DFT results

PBE predicts that R-phase FeBiO3 has a ΔHf of -1.21 eV/atom. PET-MAD-S 1.6 (machine-learned potential) predicts that ordered Al0.25In0.5Ga0.25As0.5P0.5 (Pmm2, no. 25) has a ΔHf of -0.45 eV/atom. PET-OMat-S (machine-learned potential) gives Ga2MnZr (Cmmm, no. 65) a ΔHf of -0.32 eV/atom. SevenNet-l3i5 (machine-learned potential) predicts that Li2Ge2O5 (Ccc2, no. 37) has a ΔHf of -1.86 eV/atom. SevenNet-l3i5 (machine-learned potential) gives Ti2W3Hf3C4 (P3m1, no. 156) a ΔHf of -0.22 eV/atom. PBEsol gives SnGeSi4 (C2221, no. 20) a ΔHf of 0.08 eV/atom. PET-OMAD-S (machine-learned potential) predicts that ZnIn2Se4 (I-4) has a ΔHf of -0.56 eV/atom. RPBE gives ordered ZnSe0.4Te0.6 (I-4m2, no. 119) a ΔHf of -0.51 eV/atom.